First-principles data

According to r2SCAN meta-GGA, Cs3NdSb2O6 (P-3m1) has a volume of 23.1 Å³ per atom. According to r2SCAN meta-GGA, NpPtGa$_5$ (No. 123) has a volume of 18.4 Å³ per atom. According to r2SCAN meta-GGA, BaIn$_3$Ge$_2$ (No. 12) has a volume of 27.5 Å³ per atom. At the r2SCAN meta-GGA level, TiNiPt$_6$ (No. 123) shows a volume of 14.7 Å³ per atom. At the r2SCAN meta-GGA level, Y4In5S13 (Pbam) shows a volume of 22.3 Å³ per atom. At the r2SCAN meta-GGA level, Ca$_2$Pt$_4$CuSi$_3$ (No. 115) shows a volume of 17.4 Å³ per atom. According to r2SCAN+rVV10, BaCd$_2$AsP (No. 156) has a volume of 26.3 Å³ per atom. According to r2SCAN meta-GGA, TiMn$_6$Al$_6$ (No. 44) has a volume of 14.7 Å³ per atom.